amorphous InGaZnO4, O atom (of a hydroxyl; neighbours In at 2.13 Å (which has 5 O), In at 2.19 Å (6 O); H at 0.979 Å; 0.98 Å from the defect) at interstitial H (charge +1; as a hydroxyl; nearest metals Zn at 2.3 Å, In at 2.5 Å, In at 2.6 Å, Ga at 2.8 Å and Zn at 3.0 Å) by HSE06 ΔSCF on r2SCAN geometries (remark: a learned potential made the glass; without the cell's charged background, about 0.2 eV higher per unit of positive charge) → core-level O 1s binding-energy shift (relative to its element's mean in the defect-free film) 0.97 eV